compound; space group; system; functional; remark; result
Ba2PtCuSb2; P-6m2, No. 187; tin substitutional on antimony (next to 3 Pt), 1 of 8 replaced; PBEsol; -; average DOS within approximately ±0.4 eV of the Fermi level 0.420 states/eV per atom
L10 AuCu; -; (101) slab, film thickness 19.9 Å; HSE06; doubtful; work function Φ 4.86 eV
HfZrCN; I-4m2, No. 119; neutral vacancy on the nitrogen sublattice, supercell size: 32 atoms; GAM; -; average DOS within approximately ±0.4 eV of the Fermi level 0.262 states/eV per atom
Ti3Ir2NiIn2Al; -; (010) film, about 13 Å thick (on the ordered crystal's own axes), with Ga for the outermost In; LDA; -; work function Φ 4.14 eV